DFT results

Calculations on Sc5As3 (#193) with LDA yield a density of states N(E) averaged over approximately E_F ± 0.4 eV of 0.787 states/eV per atom.
Calculations on a neutral Al-on-Ca antisite in CaPt4Al6 (P-6m2) (66-atom cell) with PBEsol yield a density of states N(E) averaged over approximately E_F ± 0.4 eV of 0.379 states/eV per atom.
With r2SCAN, we obtain for B4P2AsSb (R3m) a lattice parameter a of 3.384 Å, a c lattice constant of 33.24 Å, a mass density of 4.562 g/cm3, a mean NN distance of 2.015 Å and a minimum nearest-neighbour distance of 1.923 Å.
With HSEsol, we obtain for a neutral Zr antisite on the Ti site (ZrTi) in HfZrTi2N4 (#166) (32-atom supercell) a density of states N(E) averaged over approximately E_F ± 0.4 eV of 0.303 states/eV per atom.
With SevenNet-l3i5 (machine-learned potential), we obtain for a Mg5Zr4(101) slab (#139) (film 7.6 angstroms in thickness) an E_surf of 1.00 J/m2.
With r2SCAN+rVV10, we obtain for a neutral O vacancy (site 1 of 3) in KGaCr2O8 (C2/m) (36-atom cell) a net spin magnetisation per cell of 2 Bohr magnetons.
With r2SCAN, we obtain for F on the O site (FO) (site 5 of 6) in K2Cu3Se4O12 (#2) (sublattice concentration 1/24) a calculated maximum gap around the Fermi energy of 1.186 eV and a calculated E_LUMO − E_HOMO of 0.000 eV.
With MACE-MPA-0 (machine-learned potential), we obtain for Hf3ZrIn3 (#176) a formation energy from the elements of -0.12 eV atom⁻¹.